{"formula": "hydroxylated α-cristobalite SiO2(101) surface with a single-silanol density of 4.9 OH/nm²", "case": "etch step (*O)3SiF + HF(g) + NH3(g) → (*O)2SiF2 + *OH + NH3(g) (HF breaking the Si-O back bond, with NH3 as the proton's relay), 1.63 nm² cell", "xc": "rev-vdW-DF2//r2SCAN+rVV10", "remark": "r2SCAN+rVV10 missed its lab check on barriers", "E(TS) − E(adsorbed state) [eV]": 1.26, "ΔE_TS (relative to the separated reactants) [eV]": -0.36, "E_a,reverse relative to an intermediate [eV]": 0.35}